- bronze-phase TiO₂, (100) surface, 11.8 Å film: DFT-PBE ionization potential 7.51 eV [experimental value: TiO2 (anatase, I41/amd): ionisation energy 7.3 eV (valence band maximum relative to vacuum)]
- Ga₂AlN₃ [#156], (112̄0) surface, 8.0 Å film: r²SCAN+rVV10 (remark: doubtful: it includes the strain energy of another functional's geometry) surface energy 2.34 J/m²
- SrLi₃ [#225]: DFT (r2SCAN) (remark: doubtful: it includes the strain energy of another functional's geometry) energy of mixing from Sr and Li in the Im-3m structure 59.15 meV/atom
- Mn₃Fe₂RuAs₃ [#38]: DFT (r2SCAN) density of states within about 0.4 eV of the Fermi level 0.432 states/eV per atom, spin polarisation near the Fermi level 2.13 %, largest spin moment on one atom 3.627 μB
- Th2S3-type Ti₂O₃ [#62], (100) surface, 15.6 Å film: DFT-PBEsol surface energy 1.57 J/m²
- Mo₃Se₂S₄, 2D form: GFN1-xTB (tight binding) (remark: doubtful: the cell and its end members may not have kept one structure) energy of mixing from MoSe2 and MoS2 as such sheets -14.51 meV/atom
- A15 Cr₃Si, Al on the Si site, 1 in 8: DFT-PBE lattice constant a 4.521 Å, mean distance from the doped site to its 12 nearest neighbours 2.553 Å, change in volume per atom 0.661 %
- NbRu₂Al [#123], (110) surface, 4.3 Å film: DFT-PBEsol (remark: doubtful: it includes the strain energy of another functional's geometry) surface energy 2.46 J/m²